First-principles data

r2SCAN-D4//ωB97X-D3(BJ) gives the product complex of the gas-phase silylation Ni(Me-amd)2 + SiH4 → Ni(Me-amd)(SiH3) + HMe-amd (singlet; HMe-amd: N,N'-dimethylacetamidine, Me-amd: N,N'-dimethylacetamidinate) (remark: not checked against measurements) an enthalpy at 298 K with respect to the infinitely separated reactants of -59.8 kJ/mol.
RPBE on r2SCAN geometries predicts that vacancy-mediated migration of Os in cubic IrAl (Pm3̄m, no. 221) (initial configuration Os on Al site plus V(Al), ground-state pair has Os shifted to the Ir site) (remark: not checked against measurements; the host rearranges differently round the pair and the lone vacancy) has a solute–vacancy binding energy (positive = attractive) of 0.48 eV.
PBE0-D3(BJ)/SMD//B3LYP-D4 predicts that the transformation of Zr(OH)₃(OZr(OH)₃) into Zr(OH)₃(OC(O)(CH₃)) by aqueous CH₃COOH with release of Zr(OH)₄ (1 M undissociated species in pure water, implicit solvent only) (remark: checked against only a few measurements) has a change in Gibbs energy on reaction at 25 °C of 10.5 kJ/mol.
rev-vdW-DF2 gives the reaction Si2H6* → SiH3SiH2* + H* on Ru(10-15) precovered with 5.9 Si per nm² (1.35 nm² cell) (remark: this method missed its lab check on clean surfaces' barriers) an apparent activation energy relative to the gas-phase reactant of -3.36 eV.
DFT (r2SCAN) predicts that an O atom (bonded to 3 Ga; 2.90 Å from the defect) at interstitial H (charge -1; as H on metal; nearest metals Ga at 1.6 Å, Ga at 2.0 Å, Ga at 3.1 Å, Ga at 3.6 Å and Ga at 3.6 Å) in Ga₂O₃ in the amorphous state (remark: such values missed their lab check; a learned potential made the glass; usually not the lowest form at this charge) has a ¹⁷O quadrupolar coupling constant C_Q of 5.96 MHz and a quadrupole asymmetry parameter η of 0.22.
LAK on r2SCAN geometries gives an H atom (neighbours Ga at 1.56 Å (which has 3 O); nearest O at 2.47 and 2.56 Å) at an O vacancy with one H 3.8 Å away (charge -1; as H on metal; the missing O was bonded to 2 Ga and 1 Zn; the metals nearest to the vacant site are Zn at 1.7 Å, Ga at 1.8 Å, Zn at 2.1 Å, Zn at 2.4 Å and Zn at 2.8 Å) in amorphous Ga-Zn oxide (Ga:Zn = 1:2) (remark: such values missed their lab check, which had only other elements; a learned potential made the glass; metals trap two of the electrons, and in HSE06 such forms are almost never as stable as charge +1) a C_Q (e²qQ/h) of ²H of 0.082 MHz and a quadrupole asymmetry parameter η of 0.06.
r2SCAN+rVV10//rev-vdW-DF2 gives the reaction Rh(acac)(cod)* → Rh(CH3C(O)CHC(CH2)O)(cod)* + H* on Rh(211) precovered with 5.6 Al per nm² (1.78 nm² cell, acac: acetylacetonate, cod: 1,5-cyclooctadiene) (remark: the same calculation in rev-vdW-DF2 missed its lab check on clean surfaces' barriers; it may split as it lands; the slab's lower magnetic state isn't used) a forward barrier Ea,fwd, referenced to the adsorbed reactant of 0.57 eV.
DFT (r2SCAN) gives orthorhombic Rh₂Si (Pnma, no. 62) (Co₂Si-type, b < a < c, (010)[100] shear, all other stress components relaxed) a G (small strain) of 137 GPa.
ωB97X-D3(BJ) predicts that gaseous TiCl3(hmds) (name: (bis(trimethylsilyl)amido)trichlorotitanium) has a largest angle subtended at Ti by Cl and N of 112 degrees.
HSE06//r2SCAN+rVV10 predicts that the reaction OH(surface) + HF(g) → F(surface) + H2O(g) on rearranged form of hydroxylated tetragonal SrTiO3(001), SrO-ended, with OH that bridge two Sr and lattice OH, after replacing 0.8 OH per nm² by F (1.21 nm² cell) (remark: not checked against measurements) has an average reaction energy from zero to this coverage of -0.81 eV.
RPBE on r2SCAN geometries gives an excess Zn atom in non-crystalline Ir₄₅Ta₅₅ (initially placed in the largest voids and relaxed, averaged over sites) (remark: not checked against measurements; a learned potential made the glass; other atoms move most in some hops) a dissolution energy at the saddle point of the lowest-barrier hop, relative to bulk Zn of 1.60 eV.
r2SCAN+rVV10 predicts that calcium-doped Hf₀.₅Zr₀.₅O₂, antipolar orthorhombic phase (Pbca), 6.25% of cation sites doped, 3.12% of oxygen sites vacant as compensation (on a (111) polar-phase template at +2% epitaxial strain, in its own energetically favored orientation, one Hf₁₅Zr₁₅Ca₂O₆₂ quasirandom configuration) has an effective coordination number around O of 3.4 and a mean interatomic distance from O to its bonded neighbors of 2.150 Å.
r2SCAN+rVV10 gives the etch step (*N)2(*NH)SiF + HF(g) → (*N)(*NH)SiF2 + *NH (HF breaking the Si-N back bond (to *N)) on β-Si3N4(0001) with 6.0 F and 6.0 NH per nm² (1.50 nm² cell) (remark: the product has a lower form) a change in outward dipole moment per cell from the initial surface to the adsorbed products of 0.01 e Å.
DFT (PBEsol) gives cation-codoped polar orthorhombic Hf₀.₅Zr₀.₅O₂ containing La (6.25% of cation sites) and Ta (6.25% of cation sites) (single-domain (001) epitaxial film at +2% in-plane biaxial strain, single Hf₁₄Zr₁₄La₂Ta₂O₆₄ SQS, 1 ∥ long axis, 3 ∥ polarization defined relative to the fluorite phase) (remark: not checked against measurements) a stiffness matrix element C11 of 191 GPa, a stiffness matrix element C22 of 335 GPa, a stiffness matrix element C33 of 323 GPa, a stiffness matrix element C23 of 104 GPa, a stiffness matrix element C13 of 57 GPa and a stiffness matrix element C12 of 57 GPa.
DFT (r2SCAN) gives an O atom (bonded to 3 Ga; 2.67 Å from the defect) at interstitial H (charge -1; as H on metal; nearest metals Ga at 1.5 Å, Ga at 2.5 Å, Ga at 3.0 Å, Ga at 3.1 Å and Ga at 3.3 Å) in amorphous In-Ga-O with In:Ga = 1:2 (remark: not checked against measurements; a learned potential made the glass; usually not the lowest form at this charge; without the cell's charged background, about 0.2 eV higher per unit of positive charge; with the core hole its sign may differ) an initial-state oxygen 1s core-electron binding energy minus its mean value in the film without defects of -0.15 eV and an initial-state chemical shift of the O 1s XPS binding energy from the same atom's defect-free value of -0.24 eV.
transition-state theory with Eckart tunneling on ωB97M-V//ωB97X-D3(BJ) (ωB97X-V for some structures) gives the gas-phase conversion of WCl₆ to W(OOH)Cl₅ via protonolysis by H₂O₂ with release of HCl (remark: this method missed its lab check on rates) a high-pressure-limit log₁₀(reaction efficiency per collision) at 100 °C of -15.1, a high-pressure-limit log₁₀(reaction efficiency per collision) at 200 °C of -12.8, a high-pressure-limit log₁₀(reaction efficiency per collision) at 300 °C of -11.3 and a high-pressure-limit log₁₀(reaction efficiency per collision) at 400 °C of -10.2.